crystal; symmetry; theory; result
AlNi₄Si₃; R3, rhombohedral; r2SCAN meta-GGA; "interband ε2 (3 eV) 12; interband ε2 (5 eV) 11"
Ga₃PdBa; I4mm, tetragonal; r2SCAN meta-GGA; "interband ε2 (0.5 eV) 33; interband ε2 (0.75 eV) 24; interband ε2 (1 eV) 41; interband ε2 (1.25 eV) 49; interband ε2 (1.5 eV) 36; interband ε2 (2 eV) 13"
Sr3InO; C2/c; r2SCAN+rVV10; "interband ε2 (3 eV) 4.9; interband ε2 (5 eV) 3.4"
ZnPt₄La₂Ge₃; P-4m2, tetragonal; r2SCAN meta-GGA; "interband ε2 (0.5 eV) 71; interband ε2 (0.75 eV) 48; interband ε2 (1 eV) 28; interband ε2 (1.25 eV) 21; interband ε2 (1.5 eV) 18; interband ε2 (2 eV) 13"